First-principles data

Sn2Ag5Cu (Pm), uniaxial strain ε = -1.5% along [001]; r2SCAN; d_max from Ag to its first coordination shell 3.061 Å
Ni2Co2GeSi (P4mm); PBEsol+DMFT; theoretical Eg 0.00 eV